crystal, space group, method, density of states within about 0.4 eV of the Fermi energy [states/eV per atom], ΔE_mix vs. Cmcm SrAsF and Cmcm SrPF [meV/atom]
Sr₄As₃PF₄, Cm, r2SCAN+D3(BJ), 0.154, 3.959